Simulation summary

NiPt5Ge3Si in No. 38, uniaxial [100] strain of -3%, laterally clamped
functional: DFT-PBEsol
mean distance to the nearest neighbour: 2.430 Å
shortest distance from Ge to its first shell of neighbours: 2.424 Å
longest distance from Ge to its first shell of neighbours: 2.616 Å

wurtzite CdSe, uniaxial [0001] strain of +2%, laterally clamped
functional: DFT-PBEsol
mean distance to the nearest neighbour: 2.645 Å
shortest distance from Cd to its first shell of neighbours: 2.645 Å
longest distance from Cd to its first shell of neighbours: 2.658 Å

Sb2GaP2As in P3m1, on the lattice of In2GaP2As
functional: DFT-PBE
mean distance to the nearest neighbour: 2.456 Å
mean distance from the Sb site to its 4 nearest neighbours: 2.623 Å

Hf3V2N5 in Immm, on the lattice of Hf3Zr2N5
functional: DFT-PBEsol
mean distance to the nearest neighbour: 2.219 Å
mean distance from the V site to its 6 nearest neighbours: 2.232 Å

Fe2SbTe in No. 187, uniaxial [0001] strain of +1.6%, laterally clamped
functional: DFT-PBEsol
mean distance to the nearest neighbour: 2.558 Å
shortest distance from Sb to its first shell of neighbours: 2.612 Å
longest distance from Sb to its first shell of neighbours: 2.612 Å

HfBa3F10 in No. 47, in the unit cell of Pb3HfF10
functional: DFT-PBE
mean distance to the nearest neighbour: 2.343 Å
mean distance from the Ba site to its first shell of neighbours: 2.752 Å

W2S3Se, 2D form, biaxially strained in plane by +0.75%
functional: DFT-PBEsol
mean distance to the nearest neighbour: 2.422 Å
height between the outermost atoms: 3.273 Å
shortest distance from W to its first shell of neighbours: 2.397 Å
longest distance from W to its first shell of neighbours: 2.528 Å

Sn4STe7, 2D form
functional: DFT-PBE
mean distance to the nearest neighbour: 2.895 Å
height between the outermost atoms: 9.699 Å
lattice constant a: 4.111 Å
lattice constant b: 7.143 Å
mean distance from the Sn site to its 8 nearest neighbours: 3.224 Å

Al2S3 in Cc, on the lattice of Ga2S3
functional: DFT-PBEsol
mean distance to the nearest neighbour: 2.227 Å
mean distance from the Al site to its 4 nearest neighbours: 2.272 Å

BiAlSr2O6 in No. 123, in the unit cell of Sr2ScBiO6
functional: DFT-PBEsol
mean distance to the nearest neighbour: 2.166 Å
mean distance from the Al site to its 6 nearest neighbours: 2.038 Å

NbTaTiN3 in No. 44, +3.6% biaxial strain parallel to (010), zero out-of-plane strain
functional: DFT (r2SCAN)
mean distance to the nearest neighbour: 2.157 Å
shortest distance from Ta to its first shell of neighbours: 2.186 Å
longest distance from Ta to its first shell of neighbours: 2.240 Å

GaInAsSb in No. 160, +1.5% biaxial strain parallel to (0001), zero out-of-plane strain
functional: DFT-PBE
mean distance to the nearest neighbour: 2.611 Å
shortest distance from In to its first shell of neighbours: 2.717 Å
longest distance from In to its first shell of neighbours: 2.887 Å

InTe in No. 160, +2.4% biaxial strain parallel to (0001), zero out-of-plane strain
functional: PBE+D3(BJ)
mean distance to the nearest neighbour: 2.839 Å
shortest distance from Te to its first shell of neighbours: 2.879 Å
longest distance from Te to its first shell of neighbours: 2.882 Å

Ti2ZrS6, 2D form
functional: DFT-PBEsol
mean distance to the nearest neighbour: 2.420 Å
height between the outermost atoms: 2.919 Å
lattice constant a: 3.458 Å
lattice constant b: 17.94 Å
mean distance from the Ti site to its 6 nearest neighbours: 2.420 Å

SrHfZn6Ge3 in P-6, +1.6% biaxial strain in the (0001) plane, other dimensions held
functional: DFT-PBEsol
mean distance to the nearest neighbour: 2.640 Å
shortest distance from Zn to its first shell of neighbours: 2.545 Å
longest distance from Zn to its first shell of neighbours: 3.001 Å

SnSeTe, 2D form, in the unit cell of ZrSeTe
functional: DFT-PBEsol
mean distance to the nearest neighbour: 2.775 Å
height between the outermost atoms: 3.476 Å
mean distance from the Sn site to its 6 nearest neighbours: 2.807 Å

Zn3CdS4 in No. 215, in the unit cell of CdZn3Se4
functional: DFT-PBEsol
mean distance to the nearest neighbour: 2.471 Å
mean distance from the S site to its 4 nearest neighbours: 2.489 Å

Ge2SSe in No. 11, under +4.5% shear between [100] and [010]
functional: rev-vdW-DF2
mean distance to the nearest neighbour: 2.488 Å
shortest distance from Se to its first shell of neighbours: 2.564 Å
longest distance from Se to its first shell of neighbours: 2.597 Å

WTaC2 in No. 12, -2.25% biaxial strain parallel to (001), zero out-of-plane strain
functional: DFT-PBEsol
mean distance to the nearest neighbour: 2.131 Å
shortest distance from W to its first shell of neighbours: 2.118 Å
longest distance from W to its first shell of neighbours: 2.262 Å

HfSnS4 in P-3m1, +1.6% biaxial strain in the (0001) plane, other dimensions held
functional: PBE+D3(BJ)
mean distance to the nearest neighbour: 2.573 Å
shortest distance from Hf to its first shell of neighbours: 2.557 Å
longest distance from Hf to its first shell of neighbours: 2.557 Å

orthorhombic antiperovskite Ca3NAs, +1.5% biaxial strain parallel to (010), zero out-of-plane strain
functional: DFT-PBEsol
mean distance to the nearest neighbour: 2.529 Å
shortest distance from Ca to its first shell of neighbours: 2.378 Å
longest distance from Ca to its first shell of neighbours: 2.411 Å

Y2AlSi2 in Immm, +1.5% biaxial strain in the (001) plane, other dimensions held
functional: DFT (r2SCAN)
mean distance to the nearest neighbour: 2.714 Å
shortest distance from Si to its first shell of neighbours: 2.426 Å
longest distance from Si to its first shell of neighbours: 2.667 Å

Cs2FBr in No. 123, in the unit cell of Tl2FBr
functional: DFT-PBEsol
mean distance to the nearest neighbour: 3.105 Å
mean distance from the Cs site to its 6 nearest neighbours: 3.109 Å

AlNa2BC2 in No. 187
functional: DFT-PBEsol
remark: doubtful
mean distance to the nearest neighbour: 2.125 Å
lattice constant a: 3.159 Å
mean distance from the Al site to its 3 nearest neighbours: 1.824 Å